First-principles data

Within r²SCAN, χ-Fe5C2 is found to have a μ_0M_s of 2.01 T and a spin polarization at EF of -38 %. Within r²SCAN, Ba3Sr3AgIn2 (space group No. 189) is found to have a μ_0M_s of 0.040 T and a spin polarization at EF of -44 %. Within r2SCAN+rVV10, EuAl2Cl8 (space group P2/c) is found to have a μ_0M_s of 0.28 T. Ni3InSnS2 (space group No. 166) was studied in r²SCAN, where its μ_0M_s equals 0.027 T and its spin polarization at EF equals -8 %. Y8Cu7MgO20 (space group No. 1) was studied in r²SCAN, where its μ_0M_s equals 0.025 T. CoCu (space group No. 156) was studied in r²SCAN, where its μ_0M_s equals 0.95 T and its spin polarization at EF equals -46 %. KNiInCl6 (space group No. 149) was studied in r2SCAN+U+rVV10, where its μ_0M_s equals 0.097 T. MnFeZn2 (space group No. 139) was studied in r²SCAN, where its μ_0M_s equals 1.30 T and its spin polarization at EF equals -51 %. TlGaUBr6 (space group P-31c) was studied in r2SCAN+U, where its μ_0M_s equals 0.067 T. CrMnNi4Sn2 (space group No. 166) was studied in r²SCAN, where its μ_0M_s equals 0.90 T and its spin polarization at EF equals -14 %. Within r²SCAN, Hf2VAl (space group No. 123) is found to have a μ_0M_s of 0.29 T and a spin polarization at EF of -67 %. PtVSe4 (space group Cm) was studied in r2SCAN+rVV10, where its μ_0M_s equals 0.090 T. Within r²SCAN, Zr4CoP (space group No. 124) is found to have a μ_0M_s of 0.006 T and a spin polarization at EF of -1 %. Within r²SCAN, Mn3Si (space group No. 139) is found to have a μ_0M_s of 0.26 T and a spin polarization at EF of -77 %. Within r²SCAN, Ti3NiPt2GaAl2 (space group Amm2) is found to have a μ_0M_s of 0.038 T and a spin polarization at EF of 50 %. AgV4Te8 (space group No. 216) was studied in r2SCAN+rVV10, where its μ_0M_s equals 0.24 T and its spin polarization at EF equals -61 %. Within r²SCAN, Ba2Sr5Mg (space group Pbam) is found to have a μ_0M_s of 0.003 T and a spin polarization at EF of -29 %. Within r2SCAN+rVV10, Sr2Rh3Bi4 (space group No. 69) is found to have a μ_0M_s of 0.036 T and a spin polarization at EF of 35 %. Within r2SCAN+U, CsNp(SO4)2 (space group No. 14) is found to have a μ_0M_s of 0.25 T. RbTlAgF6 (space group No. 5) was studied in r²SCAN, where its μ_0M_s equals 0.065 T. KCoB4O6F3 (space group P21/c) was studied in r2SCAN+U, where its μ_0M_s equals 0.23 T. Within r²SCAN, K4CaPu3O12 (space group Im-3m) is found to have a μ_0M_s of 0.23 T. MnNiCuGa (space group No. 216) was studied in r²SCAN, where its μ_0M_s equals 0.96 T and its spin polarization at EF equals -20 %. Within r2SCAN+rVV10, Na2PuBr5 (space group No. 63) is found to have a μ_0M_s of 0.21 T. ScHfCuGa (space group No. 216) was studied in r²SCAN, where its μ_0M_s equals 0.14 T and its spin polarization at EF equals -10 %. Within r²SCAN, EuNi5In (space group No. 166) is found to have a μ_0M_s of 0.61 T and a spin polarization at EF of 50 %. Sr5Si3F (space group No. 140) was studied in r²SCAN, where its μ_0M_s equals 0.044 T and its spin polarization at EF equals -67 %. Ni4PtZn (space group No. 65) was studied in r²SCAN, where its μ_0M_s equals 0.45 T and its spin polarization at EF equals -64 %. Nb3Fe8Ni (space group No. 160) was studied in r²SCAN, where its μ_0M_s equals 1.22 T and its spin polarization at EF equals -4 %. Within r²SCAN, ZrMnC (space group P-62m) is found to have a μ_0M_s of 0.81 T and a spin polarization at EF of 62 %. Within r²SCAN, Ni2Pd9Bi (space group No. 123) is found to have a μ_0M_s of 0.25 T and a spin polarization at EF of -37 %. Pd2Pt (space group No. 139) was studied in r²SCAN, where its μ_0M_s equals 0.33 T and its spin polarization at EF equals -59 %.